DFT results

## Se1 Te1 in C2/m, +1% equibiaxial strain in (001)
LDA results
remark: doubtful: it relaxed to a cell whose proportions differ from the given one's by over 8%
theoretical band gap: 0.00 eV
expt.: unstrained Se0.5Te0.5 (alloy, P3121): optical gap = 0.75 eV (approximate, nominal composition, optical absorption)

## Mg4 O16 Te3 W1 in C2, -3% equibiaxial strain in (001)
HSE06 results
theoretical lowest direct bandgap: 4.343 eV
E_strain: 18.96 meV/atom
half-trace of the in-plane stress tensor (compression negative): -9.462 GPa